DFT results

[RPBE//rev-vdW-DF2] formation of cyclo[C(CHC)CH(O)CHCHCH]* and H* from cyclo[C(CHCH)CH(O)CHCHCH]* on the Rh(100) facet: barrier height from the adsorbed reactant to the transition state = 0.69 eV